crystal	symmetry	functional	result
Mg30CdZnO32	P4/mmm	r2SCAN	mean net atomic charge of Mg from Bader analysis 1.74 e; mean net atomic charge of Cd from Bader analysis 1.21 e; mean net atomic charge of Zn from Bader analysis 1.31 e; mean net atomic charge of O from Bader analysis -1.71 e
Y2Ir2In	C2/c	r2SCAN	imaginary dielectric function ε2 (interband only) at 3 eV 15; imaginary dielectric function ε2 (interband only) at 5 eV 7.5